AM05 run on CaPdBi [F-43m] finished: density of states N(E) averaged over approximately EF ± 0.2 eV = 0.720 states/eV per atom, average Fermi velocity = 4.644 10⁵ m/s